| crystal | space group | functional | total magnetic moment per atom [μB/atom] |
|---|---|---|---|
| MgGa2Se2Br2 | No. 166 | r²SCAN+rVV10 | 0.00 |
| TiCuAl2 | P4/mmm | DFT (r2SCAN) | 0.00 |
| Nb2CN | No. 194 | DFT (r2SCAN) | 0.00 |
| BeB2CN4 | No. 121 | hybrid DFT (HSE06) | 0.00 |
| BeZnGe2As4 | No. 121 | DFT (r2SCAN) | 0.00 |
| PuWO6 | No. 148 | r²SCAN+U | 0.00 |
| WMo3As8Te8 | P3m1 | r²SCAN+rVV10 | 0.00 |
| SrAlO3 | No. 221 | DFT (r2SCAN) | 0.20 |
| SnTa2MoTeSe2S3 | No. 2 | DFT (r2SCAN) | 0.00 |
| PbZnTe2 | No. 160 | hybrid DFT (HSE06) | 0.00 |
| CsNb6S8 | No. 174 | DFT-PBEsol | 0.00 |
| K4Cu6O5 | No. 190 | r²SCAN+U | 0.00 |